DFT results

LC-ωPBE-D3(BJ)/SMD//B3LYP-D4 run on aqueous cleavage of the As-O bond of As(OH)2-OAs(OH)2 (a cluster model of the native oxide of a III-V compound of As) by F⁻, extra explicit waters: 3, etchant: 1 M, mechanism: associative (remark: this method missed its lab check) finished: Gibbs free energy of association of the separated reactants into the reactant complex at 25 °C = 18.1 kJ/mol, free energy of the adduct intermediate relative to the isolated reactants at 25 °C = 61.8 kJ/mol, ΔG_TS2 relative to the free reactants (As-O breaking, T = 25 °C) = 67.7 kJ/mol, ΔGPC relative to isolated reactants (T = 25 °C) = 39.7 kJ/mol